Calculated properties

At the PBEsol on r2SCAN geometries level, Sn on the N site (SnN) in cubic NTi (Fm-3m, No. 225) (remark: not checked against measurements) shows an E_sol(Sn) vs. bulk Sn and N2 of 11.31 eV.
At the r2SCAN+rVV10 level, the band of the antisymmetric C-H stretch of CH3 bonded to Al (2 modes per cell) at the reacting site before the step O-AlMe(OiPr)* + H2O → O-Al(OH)(OiPr)* + CH4 (earlier: AlMe2(OiPr) monomer binds at O-H and loses Me as CH4) on amorphous InGaZnO4 with 6.9 OH/nm² (simulation cell of 1.2 nm²) (remark: one small patch, and a learned potential made the glass) shows a ⟨d⟩ of the stretching bonds of 1.095 Å and a Cartesian interatomic force constant along the bond of 29.8 eV/Å².
According to r²SCAN, mode I cleavage on (111) in cubic AuCu3 (Pm-3m, No. 221) (Cu₃Au-type, interplanar spacing 2.16 Å at the cut, Cu and Au exposed on both fracture surfaces) has a decohesion energy without relaxation at a separation of 0.15 Å beyond the equilibrium interplanar spacing of 0.102 J/m², a decohesion energy without relaxation at a separation of 0.3 Å beyond the equilibrium interplanar spacing of 0.332 J/m², a decohesion energy without relaxation at a separation of 0.45 Å beyond the equilibrium interplanar spacing of 0.610 J/m², a decohesion energy without relaxation at a separation of 0.49 Å beyond the equilibrium interplanar spacing of 0.686 J/m², a decohesion energy without relaxation at a separation of 0.6 Å beyond the equilibrium interplanar spacing of 0.892 J/m² and a decohesion energy without relaxation at a separation of 0.8 Å beyond the equilibrium interplanar spacing of 1.238 J/m².
According to RPBE//rev-vdW-DF2, the reaction cod* → cyclo[CH2CH2CHCHCH2CHCHCH]* + H* on Al/Cu-terminated η2-CuAl(001) (axes b < c < a) (cod: 1,5-cyclooctadiene) has a forward barrier E_a,fwd, referenced to the adsorbed reactant of 1.26 eV and an E_a,app (from the gas-phase reactant) of 0.99 eV.
According to LAK on r2SCAN geometries, an O atom (bonded to 1 Ga and 2 Zn; 3.69 Å from the defect) at an O vacancy (charge 0; the missing O was bonded to 1 Ga and 3 Zn; nearest metals Ga at 1.6 Å, Zn at 1.7 Å, Zn at 2.6 Å, Zn at 2.8 Å and Ga at 3.2 Å) in gallium zinc oxide (amorphous, 1 Ga per 5 Zn) (remark: such values missed their lab check; a learned potential made the glass) has a nuclear quadrupole coupling constant C_Q of ¹⁷O of 3.62 MHz.
At the HSE06 level, a vacancy on the S sublattice (VS) in zinc blende SZn (F-43m, No. 216) (total magnetic moment 0 μB for q = 0 and 1 μB for q = -1) (remark: from an extrapolated curve; such values missed their lab check) shows a ΔE_rel at q = -1, initial geometry q = 0 of 0.76 eV and a Huang–Rhys factor S for relaxation in charge state -1 from the geometry of charge state 0 of 46.
According to transition-state theory with Eckart tunneling on PW6B95-D3(BJ)//ωB97X-D3(BJ), the gas-phase reaction B(CH3)3 + CH3CH2OH → B(CH3)2(OCH2CH3) + CH4 (remark: the same calculation in ωB97M-V missed its lab check on rates) has a log10(k_∞/cm³ molecule⁻¹ s⁻¹) at 100 °C of -26.1, a log10(k_∞/cm³ molecule⁻¹ s⁻¹) at 200 °C of -23.9, a log10(k_∞/cm³ molecule⁻¹ s⁻¹) at 300 °C of -22.3 and a log10(k_∞/cm³ molecule⁻¹ s⁻¹) at 400 °C of -21.1.
At the TASK level, the nitrogen vacancy with added fluorine near the interface between Si3N4 and (001) silicon (d_int = 3.7 Å (in a-Si3N4, from interface #1)) (remark: one site in one model; a metastable level in HSE06; the same calculation in HSE06 missed its lab check) shows an E_t − E_v (+2/+1), Si of 0.86 eV.